Computed values

According to r2SCAN, ScTiCo6 in Fm-3m, cubic has a transport spin polarisation Pt of -9 %, a lowest plasma frequency ωp along any direction of 3.56 eV, a maximum plasma frequency over all directions of 3.56 eV, a product of bulk resistivity and electron mean free path of 16.8 10⁻¹⁶ Ω m², a (ρλ)_min (best transport axis) of 16.8 10⁻¹⁶ Ω m² and a ρ × λ (worst-case axis) of 16.8 10⁻¹⁶ Ω m².
At the r2SCAN level, Mn2Fe2N in P4/mmm shows a transport spin polarisation Pt of -35 %, a lowest plasma frequency ωp along any direction of 2.76 eV, a maximum plasma frequency over all directions of 2.82 eV, a product of bulk resistivity and electron mean free path of 19.7 10⁻¹⁶ Ω m², a (ρλ)_min (best transport axis) of 19.0 10⁻¹⁶ Ω m² and a ρ × λ (worst-case axis) of 20.1 10⁻¹⁶ Ω m².
According to r2SCAN, Mn3Pt in P-4m2, tetragonal has a transport spin polarisation Pt of 0.0 %, a lowest plasma frequency ωp along any direction of 3.44 eV, a maximum plasma frequency over all directions of 3.98 eV, a product of bulk resistivity and electron mean free path of 13.9 10⁻¹⁶ Ω m², a (ρλ)_min (best transport axis) of 13.2 10⁻¹⁶ Ω m² and a ρ × λ (worst-case axis) of 15.3 10⁻¹⁶ Ω m².
At the r2SCAN level, Fe6SnGe in P4/mmm, tetragonal shows a transport spin polarisation Pt of 80 %, a lowest plasma frequency ωp along any direction of 4.95 eV, a maximum plasma frequency over all directions of 5.37 eV, a product of bulk resistivity and electron mean free path of 12.5 10⁻¹⁶ Ω m², a (ρλ)_min (best transport axis) of 11.7 10⁻¹⁶ Ω m² and a ρ × λ (worst-case axis) of 14.5 10⁻¹⁶ Ω m².
According to r2SCAN, Nb3Fe3C in Fd-3m has a transport spin polarisation Pt of 59 %, a lowest plasma frequency ωp along any direction of 1.75 eV, a maximum plasma frequency over all directions of 1.75 eV, a product of bulk resistivity and electron mean free path of 31.6 10⁻¹⁶ Ω m², a (ρλ)_min (best transport axis) of 31.6 10⁻¹⁶ Ω m² and a ρ × λ (worst-case axis) of 31.6 10⁻¹⁶ Ω m².
According to r2SCAN, Mn3B4 in Immm has a transport spin polarisation Pt of 37 %, a lowest plasma frequency ωp along any direction of 3.08 eV, a maximum plasma frequency over all directions of 4.33 eV, a product of bulk resistivity and electron mean free path of 14.7 10⁻¹⁶ Ω m², a (ρλ)_min (best transport axis) of 12.0 10⁻¹⁶ Ω m² and a ρ × λ (worst-case axis) of 22.9 10⁻¹⁶ Ω m².
At the r2SCAN level, MnFeAs in P-62m, hexagonal shows a transport spin polarisation Pt of 0.0 %, a lowest plasma frequency ωp along any direction of 1.82 eV, a maximum plasma frequency over all directions of 2.68 eV, a product of bulk resistivity and electron mean free path of 28.9 10⁻¹⁶ Ω m², a (ρλ)_min (best transport axis) of 18.6 10⁻¹⁶ Ω m² and a ρ × λ (worst-case axis) of 40.0 10⁻¹⁶ Ω m².
At the r2SCAN level, NiAs-type FeN in P63/mmc shows a transport spin polarisation Pt of 0.0 %, a lowest plasma frequency ωp along any direction of 2.32 eV, a maximum plasma frequency over all directions of 2.56 eV, a product of bulk resistivity and electron mean free path of 25.0 10⁻¹⁶ Ω m², a (ρλ)_min (best transport axis) of 23.3 10⁻¹⁶ Ω m² and a ρ × λ (worst-case axis) of 25.9 10⁻¹⁶ Ω m².
According to r2SCAN, Mn2Cu4GaAl in R-3m, rhombohedral has a transport spin polarisation Pt of 54 %, a lowest plasma frequency ωp along any direction of 6.52 eV, a maximum plasma frequency over all directions of 7.03 eV, a product of bulk resistivity and electron mean free path of 10.0 10⁻¹⁶ Ω m², a (ρλ)_min (best transport axis) of 9.6 10⁻¹⁶ Ω m² and a ρ × λ (worst-case axis) of 10.8 10⁻¹⁶ Ω m².
According to r2SCAN, Zr3Fe8In in P-4m2, tetragonal has a transport spin polarisation Pt of 29 %, a lowest plasma frequency ωp along any direction of 2.31 eV, a maximum plasma frequency over all directions of 2.40 eV, a product of bulk resistivity and electron mean free path of 24.1 10⁻¹⁶ Ω m², a (ρλ)_min (best transport axis) of 23.7 10⁻¹⁶ Ω m² and a ρ × λ (worst-case axis) of 24.8 10⁻¹⁶ Ω m².
At the r2SCAN level, L12 Fe3Ga in Pm-3m shows a transport spin polarisation Pt of 13 %, a lowest plasma frequency ωp along any direction of 3.73 eV, a maximum plasma frequency over all directions of 3.73 eV, a product of bulk resistivity and electron mean free path of 16.3 10⁻¹⁶ Ω m², a (ρλ)_min (best transport axis) of 16.3 10⁻¹⁶ Ω m² and a ρ × λ (worst-case axis) of 16.3 10⁻¹⁶ Ω m².
At the r2SCAN level, NbMnGe in Pnma shows a transport spin polarisation Pt of -12 %, a lowest plasma frequency ωp along any direction of 2.38 eV, a maximum plasma frequency over all directions of 2.76 eV, a product of bulk resistivity and electron mean free path of 21.9 10⁻¹⁶ Ω m², a (ρλ)_min (best transport axis) of 19.8 10⁻¹⁶ Ω m² and a ρ × λ (worst-case axis) of 26.0 10⁻¹⁶ Ω m².
At the r2SCAN level, Fe3GaH in Pm-3m, cubic shows a transport spin polarisation Pt of 59 %, a lowest plasma frequency ωp along any direction of 5.47 eV, a maximum plasma frequency over all directions of 5.47 eV, a product of bulk resistivity and electron mean free path of 10.1 10⁻¹⁶ Ω m², a (ρλ)_min (best transport axis) of 10.1 10⁻¹⁶ Ω m² and a ρ × λ (worst-case axis) of 10.1 10⁻¹⁶ Ω m².
At the r2SCAN level, MnOsAs in P-62m, hexagonal shows a transport spin polarisation Pt of -55 %, a lowest plasma frequency ωp along any direction of 2.30 eV, a maximum plasma frequency over all directions of 4.33 eV, a product of bulk resistivity and electron mean free path of 24.4 10⁻¹⁶ Ω m², a (ρλ)_min (best transport axis) of 14.0 10⁻¹⁶ Ω m² and a ρ × λ (worst-case axis) of 38.9 10⁻¹⁶ Ω m².
At the r2SCAN level, YFeCo in Imma shows a transport spin polarisation Pt of 19 %, a lowest plasma frequency ωp along any direction of 3.17 eV, a maximum plasma frequency over all directions of 3.76 eV, a product of bulk resistivity and electron mean free path of 17.8 10⁻¹⁶ Ω m², a (ρλ)_min (best transport axis) of 14.5 10⁻¹⁶ Ω m² and a ρ × λ (worst-case axis) of 20.9 10⁻¹⁶ Ω m².
At the r2SCAN level, HfZr3Fe8 in R3m, rhombohedral shows a transport spin polarisation Pt of -1 %, a lowest plasma frequency ωp along any direction of 3.29 eV, a maximum plasma frequency over all directions of 3.30 eV, a product of bulk resistivity and electron mean free path of 16.4 10⁻¹⁶ Ω m², a (ρλ)_min (best transport axis) of 16.4 10⁻¹⁶ Ω m² and a ρ × λ (worst-case axis) of 16.5 10⁻¹⁶ Ω m².
According to r2SCAN, MnRhGe in Pnma, orthorhombic has a transport spin polarisation Pt of 53 %, a lowest plasma frequency ωp along any direction of 3.06 eV, a maximum plasma frequency over all directions of 3.09 eV, a product of bulk resistivity and electron mean free path of 26.0 10⁻¹⁶ Ω m², a (ρλ)_min (best transport axis) of 25.0 10⁻¹⁶ Ω m² and a ρ × λ (worst-case axis) of 27.7 10⁻¹⁶ Ω m².
According to r2SCAN, LiMnTe2 in P4/mmm, tetragonal has a transport spin polarisation Pt of 95 %, a lowest plasma frequency ωp along any direction of 3.87 eV, a maximum plasma frequency over all directions of 4.15 eV, a product of bulk resistivity and electron mean free path of 20.3 10⁻¹⁶ Ω m², a (ρλ)_min (best transport axis) of 19.8 10⁻¹⁶ Ω m² and a ρ × λ (worst-case axis) of 21.4 10⁻¹⁶ Ω m².
According to r2SCAN, Fe3GaC in R-3m, rhombohedral has a transport spin polarisation Pt of 0.0 %, a lowest plasma frequency ωp along any direction of 1.69 eV, a maximum plasma frequency over all directions of 1.69 eV, a product of bulk resistivity and electron mean free path of 32.3 10⁻¹⁶ Ω m², a (ρλ)_min (best transport axis) of 32.1 10⁻¹⁶ Ω m² and a ρ × λ (worst-case axis) of 32.5 10⁻¹⁶ Ω m².
According to r2SCAN, Fe3RuN in Pm-3m, cubic has a transport spin polarisation Pt of 42 %, a lowest plasma frequency ωp along any direction of 3.41 eV, a maximum plasma frequency over all directions of 3.41 eV, a product of bulk resistivity and electron mean free path of 14.9 10⁻¹⁶ Ω m², a (ρλ)_min (best transport axis) of 14.9 10⁻¹⁶ Ω m² and a ρ × λ (worst-case axis) of 14.9 10⁻¹⁶ Ω m².
At the r2SCAN level, Fe2CuGe in P4/mmm, tetragonal shows a transport spin polarisation Pt of 0.0 %, a lowest plasma frequency ωp along any direction of 3.55 eV, a maximum plasma frequency over all directions of 4.29 eV, a product of bulk resistivity and electron mean free path of 13.3 10⁻¹⁶ Ω m², a (ρλ)_min (best transport axis) of 10.9 10⁻¹⁶ Ω m² and a ρ × λ (worst-case axis) of 15.0 10⁻¹⁶ Ω m².
According to r2SCAN, Fe3PtN in Pm-3m, cubic has a transport spin polarisation Pt of -27 %, a lowest plasma frequency ωp along any direction of 4.00 eV, a maximum plasma frequency over all directions of 4.00 eV, a product of bulk resistivity and electron mean free path of 11.0 10⁻¹⁶ Ω m², a (ρλ)_min (best transport axis) of 11.0 10⁻¹⁶ Ω m² and a ρ × λ (worst-case axis) of 11.0 10⁻¹⁶ Ω m².
At the r2SCAN level, Zr3Fe8Sn in P-4m2, tetragonal shows a transport spin polarisation Pt of 17 %, a lowest plasma frequency ωp along any direction of 2.07 eV, a maximum plasma frequency over all directions of 2.13 eV, a product of bulk resistivity and electron mean free path of 31.2 10⁻¹⁶ Ω m², a (ρλ)_min (best transport axis) of 30.7 10⁻¹⁶ Ω m² and a ρ × λ (worst-case axis) of 31.5 10⁻¹⁶ Ω m².
According to r2SCAN, Fe3NiN in Pm-3m has a transport spin polarisation Pt of -8 %, a lowest plasma frequency ωp along any direction of 3.66 eV, a maximum plasma frequency over all directions of 3.66 eV, a product of bulk resistivity and electron mean free path of 11.1 10⁻¹⁶ Ω m², a (ρλ)_min (best transport axis) of 11.1 10⁻¹⁶ Ω m² and a ρ × λ (worst-case axis) of 11.1 10⁻¹⁶ Ω m².